Simulation summary

We ran DFT (PBEsol) on an antimony-for-sulfur substitution in Cd3SSe2 [P-3m1] (1 in 4) and found that its mean density of states in a window of roughly ±0.4 eV centred on EF is 0.258 states/eV per atom.

When GeTe (R3m) is measured, the electron affinity is 4.2 eV (2e+20 carriers per cm³, from Al-Al2O3-GeTe junction, tunnelling). When a (11-20) slab of rhombohedral GeTe (16.9 Å film) is calculated with DFT-LDA, the CBM depth below vacuum is 4.2 eV.

We ran DFT (PBEsol) on ScAlN2 [P-4m2] (remark: doubtful: it includes the strain energy of another functional's geometry) and found that its ΔE_mix vs. F-43m AlN and F-43m ScN is 101.2 meV/atom.

We ran PET-OMat-S (machine-learned potential) on Ni3ZnPt2 [C2/m] and found that its cell volume per atom is 13 Å³ per atom.